Calculated properties

compound  case  method  remark  Zn 2p3/2 core-level binding energy (CLBE, from the surface's pre-adsorption vacuum level, aligned to one measured peak) [eV]
AlN(0001), with three F for every four top Al atoms  Zn atom (bonded to 2 C, and to F and 2 Al of the surface) of intact adsorbed ZnEt2, coverage 1.00 per nm²  PBEsol ΔSCF on r2SCAN+rVV10 geometries  its lab check passed, but had no case like this; the slab has an unscreened polarization field; the slab's own field lowers the top's lines by roughly 0.55 eV against the substrate's; its calibration, in a metal, may not carry over; at best metastable, as a reacted form is lower; a bond of the surface opens  1029.27
fluorinated wurtzite ZnO(10-10), with 11.9 F per nm²  surface Zn atom (bonded to 2 O and F, and to F of the adsorbate; 2.7 Å below the adsorbate-free surface's top heavy atom) beside reacted F2 (split into 2 × F (on Zn)), coverage 0.75 per nm²  PBEsol ΔSCF on r2SCAN+rVV10 geometries  its lab check passed, but had no case like this; the surface is metastable, as it has a lower form; its calibration, in a metal, may not carry over; other products may be lower  1028.46